First-principles data

| Compound | Space group | Case | Theory | Hole mass (harmonic mean over directions) [m_e] |
|---|---|---|---|---|
| FeGa3 | P4_2/mnm | +4.5% shear strain between [100] and [001] | GLLB-SC | 0.717 |